DFT results

formula  case  method  remark  ¹¹⁵In nuclear quadrupole coupling constant (C_Q) [MHz]  quadrupolar asymmetry
amorphous InGaZnO4 (a-InGaZnO4)  In atom (neighbours O at 2.13, 2.17, 2.19, 2.20 and 2.26 Å; H at 1.97 Å; nearest metal Zn at 3.14 Å; 1.97 Å from the defect) at an O vacancy holding one H (charge +1; as H on metal; the missing O was bonded to 3 In and 1 Ga; nearest metals In at 2.1 Å, In at 2.2 Å, Ga at 2.3 Å, In at 2.3 Å and Ga at 3.3 Å)  r2SCAN  such values missed their lab check, which had only other elements; a learned potential made the glass  -111  0.18